DFT results

As vacancy with added N near the Al<sub>2</sub>O<sub>3</sub>/Ga-terminated GaAs(001) interface, 1.7 Å into the GaAs from interface 1, the upper cation-terminated (001) face of GaAs against Al2O3 by DFT-r2SCAN (remark: one site in one model; one charge is only metastable; the same calculation in HSE06 missed its lab check) → E<sub>t</sub> − E<sub>v</sub> (0/-1), GaAs 0.94 eV